gas-phase ion-pair formation e⁻ + Ni(OMe)2 → Ni(OMe)⁻ + OCH3⁺ (rearranged) + e⁻ by CCSD(T)//ωB97X-D3(BJ) (remark: not checked against measurements; a ground state's spin is unsure; an electronic state is unsure) => thermochemical threshold at 0 K 9.92 eV
process TeHCl(g) + e⁻ → TeH(g) + Cl⁺(g) + 2e⁻ by CCSD(T)//ωB97X-D3(BJ) (remark: not checked against measurements) => thermochemical threshold at 0 K 15.34 eV
the gas-phase dissociative ionization e⁻ + Zr(MeCp)2 → Zr(MeCp) + MeCp⁺ + 2 e⁻ by ωB97M-V//ωB97X-D3(BJ) (remark: not checked against measurements; a ground state's spin is unsure) => thermochemical threshold at 0 K 12.88 eV
the gas-phase ion-pair formation e⁻ + MoCpH(CO) → MoH(CO)⁺ + Cp⁻ + e⁻ by B2GP-PLYP-D3(BJ)//ωB97X-D3(BJ) (remark: not checked against measurements) => thermochemical threshold at 0 K 9.62 eV
reaction TaH2Cl3(g) + e⁻ → TaHCl3⁺(g) + H(g) + 2e⁻ by B2GP-PLYP-D3(BJ)//ωB97X-D3(BJ) (remark: not checked against measurements) => thermochemical threshold at 0 K 9.79 eV
the gas-phase dissociative electron attachment e⁻ + NHCl → NH + Cl⁻ by B2GP-PLYP-D3(BJ)//ωB97X-D3(BJ) (remark: not checked against measurements) => thermochemical threshold at 0 K -0.99 eV
the gas-phase dissociative ionization e⁻ + CoH(CO)2 → Co(CO)2 + H⁺ + 2 e⁻ by CCSD(T)//ωB97X-D3(BJ) (remark: not checked against measurements) => thermochemical threshold at 0 K 15.59 eV
gas-phase dissociative ionization e⁻ + Al(C5Me5)Me → Al(C5Me5)⁺ + CH3 + 2 e⁻ by ωB97M-V//ωB97X-D3(BJ) (remark: not checked against measurements) => thermochemical threshold at 0 K 8.14 eV
electron-attachment-induced cleavage of vapor-phase TaHF2 into neutral TaF2 and the atomic hydrogen anion by CCSD(T)//ωB97X-D3(BJ) (remark: not checked against measurements; a ground state's spin is unsure) => thermochemical threshold at 0 K 2.41 eV
gas-phase dissociative ionization e⁻ + Mo(PhEt) → Mo + PhEt⁺ + 2 e⁻, PhEt: ethylbenzene by r2SCAN-D4//ωB97X-D3(BJ) (remark: not checked against measurements) => thermochemical threshold at 0 K 9.17 eV
gas-phase dissociative electron attachment e⁻ + Hf(MeCp)(NMe2)2 → Hf(MeCp)(NMe2)⁻ + NMe2 by ωB97M-V//ωB97X-D3(BJ) (remark: not checked against measurements) => thermochemical threshold at 0 K 3.62 eV
gas-phase dissociative ionization e⁻ + Ta(NtBu)F3 → TaF3⁺ + NtBu + 2 e⁻ by ωB97M-V//ωB97X-D3(BJ) (remark: not checked against measurements) => thermochemical threshold at 0 K 14.00 eV
process FeF(CO)4(g) + e⁻ → Fe(CO)4(g) + F⁺(g) + 2e⁻ by PBE0-D3(BJ)//ωB97X-D3(BJ) (remark: not checked against measurements; a ground state's spin is unsure) => thermochemical threshold at 0 K 21.08 eV
the gas-phase dissociative electron attachment e⁻ + InCl(NH2)2 → In(NH2)2 + Cl⁻ by CCSD(T)//ωB97X-D3(BJ) (remark: not checked against measurements) => thermochemical threshold at 0 K 0.53 eV
gas-phase dissociative ionization e⁻ + TeH(OMe) → TeH⁺ + OCH3 + 2 e⁻ by B2GP-PLYP-D3(BJ)//ωB97X-D3(BJ) (remark: not checked against measurements) => thermochemical threshold at 0 K 10.98 eV
gas-phase dissociative ionization e⁻ + nBuNH2 → nBu⁺ (rearranged) + NH2 + 2 e⁻, parent molecule: butylamine by ωB97M-V//ωB97X-D3(BJ) => thermochemical threshold at 0 K 10.56 eV
gas-phase ion-pair formation e⁻ + B(NHMe)3 → B(NHMe)2⁺ + NHMe⁻ + e⁻ by PBE0-D3(BJ)//ωB97X-D3(BJ) (remark: not checked against measurements) => thermochemical threshold at 0 K 10.05 eV
electron-impact fragmentation of MoH(CO)4 gas into the anion MoH(CO)3⁻ and the cation CO⁺ by PBE0-D3(BJ)//ωB97X-D3(BJ) (remark: not checked against measurements) => thermochemical threshold at 0 K 12.69 eV
gas-phase dissociative electron attachment e⁻ + ZnMe(SiCl3) → ZnMe + SiCl3⁻ by r2SCAN-D4//ωB97X-D3(BJ) (remark: not checked against measurements) => thermochemical threshold at 0 K 0.20 eV
reaction GaOF(g) + e⁻ → GaF⁺(g) + O(g) + 2e⁻ by ωB97M-V//ωB97X-D3(BJ) (remark: not checked against measurements) => thermochemical threshold at 0 K 13.25 eV
the gas-phase ion-pair formation e⁻ + Rh(allyl) → Rh⁺ + allyl⁻ + e⁻ by ωB97M-V//ωB97X-D3(BJ) (remark: not checked against measurements; unsure, as CCSD(T) disagrees; an atom's spin-orbit lowering may be too small) => thermochemical threshold at 0 K 9.67 eV
reaction WSCl(g) + e⁻ → WCl⁺(g) + S(g) + 2e⁻ by CCSD(T)//ωB97X-D3(BJ) (remark: not checked against measurements) => thermochemical threshold at 0 K 13.49 eV
gas-phase ion-pair formation e⁻ + TiCp(OH)3 → Ti(OH)3⁺ + Cp⁻ + e⁻ by r2SCAN-D4//ωB97X-D3(BJ) (remark: not checked against measurements) => thermochemical threshold at 0 K 8.50 eV
ion-pair production in the gas phase (e + WF2Cl2 → WF2Cl⁺ + Cl⁻ + e) by PBE0-D3(BJ)//ωB97X-D3(BJ) (remark: not checked against measurements; a ground state's spin is unsure) => thermochemical threshold at 0 K 8.59 eV
the gas-phase dissociative electron attachment e⁻ + YCl3(C2H4) → YCl2(C2H4)⁻ + Cl by PBE0-D3(BJ)//ωB97X-D3(BJ) (remark: not checked against measurements) => thermochemical threshold at 0 K 2.92 eV
dissociative attachment of a free electron to SiHI (gas phase, products SiH⁻ and I) by r2SCAN-D4//ωB97X-D3(BJ) (remark: not checked against measurements) => thermochemical threshold at 0 K 1.57 eV
ion-pair production in the gas phase (e + InHI → InH⁺ + I⁻ + e) by r2SCAN-D4//ωB97X-D3(BJ) (remark: not checked against measurements) => thermochemical threshold at 0 K 6.72 eV
gas-phase ion-pair formation e⁻ + Si(iPr)F2 → SiF2⁻ + iPr⁺ + e⁻ by PBE0-D3(BJ)//ωB97X-D3(BJ) (remark: not checked against measurements) => thermochemical threshold at 0 K 8.50 eV
electron-impact fragmentation of SnF3(NH2) gas into the anion SnF3⁻ and the cation NH2⁺ by ωB97M-V//ωB97X-D3(BJ) (remark: not checked against measurements) => thermochemical threshold at 0 K 10.07 eV
gas-phase dissociative electron attachment e⁻ + BEt → B + C2H5⁻ by CCSD(T)//ωB97X-D3(BJ) (remark: not checked against measurements) => thermochemical threshold at 0 K 3.92 eV
gas-phase dissociative electron attachment e⁻ + BMe2(OH) → BMe(OH)⁻ + CH3 by ωB97M-V//ωB97X-D3(BJ) (remark: not checked against measurements) => thermochemical threshold at 0 K 4.28 eV
gas-phase dissociative electron attachment e⁻ + Si(OH)(OtBu) → Si(OtBu) + OH⁻ by PBE0-D3(BJ)//ωB97X-D3(BJ) (remark: not checked against measurements) => thermochemical threshold at 0 K 3.53 eV